DFT results

MnNi3Y4O12 [P-1] by r²SCAN+U -> volume scaling exponent of the magnetic moment 0.52, B 193 GPa
AuTiHf2N [P4/mmm] by DFT (r2SCAN) -> volume scaling exponent of the magnetic moment 1.58, B 186 GPa
In4AuSc5 [P4/mmm] by DFT (r2SCAN) -> volume scaling exponent of the magnetic moment 0.45, B 75.3 GPa
gadolinium nickelate [R-3c] by r²SCAN+U -> volume scaling exponent of the magnetic moment 0.25, B 187 GPa
PdMgCe [P-62m] by DFT (r2SCAN) -> volume scaling exponent of the magnetic moment 0.68, B 61.5 GPa
PdCo2Sc3 [P4/mmm] by DFT (r2SCAN) -> volume scaling exponent of the magnetic moment 1.66, B 108 GPa
Hg2Ho [P6/mmm] by DFT (r2SCAN) (remark: 4f moments left out) -> volume scaling exponent of the magnetic moment -0.90, B 73.4 GPa
RuTiSr3O7 [I4mm] by DFT (r2SCAN) -> volume scaling exponent of the magnetic moment 0.17, B 157 GPa
BaSr5Zn4 [P4/mmm] by DFT (r2SCAN) -> volume scaling exponent of the magnetic moment 2.38, B 20.5 GPa
Pt6Pd5Fe [Cmmm] by DFT (r2SCAN) -> volume scaling exponent of the magnetic moment 0.99, B 224 GPa
Co6ScP4 [P-6m2] by DFT (r2SCAN) -> volume scaling exponent of the magnetic moment 2.38, B 216 GPa
AlPd8Mn2 [C2/m] by DFT (r2SCAN) -> volume scaling exponent of the magnetic moment 0.35, B 163 GPa
FeHf2Si2 [C2/m] by DFT (r2SCAN) -> volume scaling exponent of the magnetic moment 4.34, B 154 GPa
Al8Co4Sc [I4/mmm] by DFT (r2SCAN) -> volume scaling exponent of the magnetic moment 4.79, B 137 GPa
FeMn3 [Immm] by DFT (r2SCAN) -> volume scaling exponent of the magnetic moment 1.22, B 95.2 GPa
V2FeBa2O9 [P2_1/m] by r²SCAN+U -> volume scaling exponent of the magnetic moment 0.05, B 51.6 GPa
Pt2CoNb [Pmmn] by DFT (r2SCAN) -> volume scaling exponent of the magnetic moment 0.83, B 242 GPa
IrRh3La2Sb4 [P-4m2] by DFT (r2SCAN) -> volume scaling exponent of the magnetic moment 3.42, B 125 GPa
PdSr2Ba3 [Immm] by DFT (r2SCAN) -> volume scaling exponent of the magnetic moment 1.81, B 12.2 GPa
YSc12In3 [P4/mmm] by DFT (r2SCAN) -> volume scaling exponent of the magnetic moment 0.06, B 59.7 GPa
Sn5Co2Y4 [C2/m] by DFT (r2SCAN) -> volume scaling exponent of the magnetic moment 1.68, B 72.1 GPa
CuVTi [P4/nmm] by DFT (r2SCAN) -> volume scaling exponent of the magnetic moment 7.13, B 122 GPa
Ga2Co15Nd2 [R-3m] by DFT (r2SCAN) (remark: 4f moments left out) -> volume scaling exponent of the magnetic moment 0.68, B 152 GPa
TiVMoAl [F-43m] by DFT (r2SCAN) -> volume scaling exponent of the magnetic moment 3.74, B 156 GPa